Simulation summary

rev-vdW-DF2 predicts that trigonal Al2Ga2Se3S (No. 156) (at 4 GPa) has an atomic volume of 22.0 Å3/atom.